We ran RPBE ΔSCF on r²SCAN+rVV10 geometries on a surface Rh atom (bonded to 9 Rh, and to N of the adsorbate; 0.1 Å above the adsorbate-free surface's top heavy atom; one of 3 alike) beside the adsorbed product of the step N2H4 → NHNH2* + H* (N2H4 dissociates at a bond to H) on Rh(111) (clean surface) (adsorption density 1.01 nm⁻²) (remark: the product may have lower forms) and found that its Rh 3d5/2 core-level binding energy relative to E_F (calibrated against one experimental peak) is 307.12 eV and its ΔBE(Rh 3d5/2) vs. the substrate peak is -0.10 eV.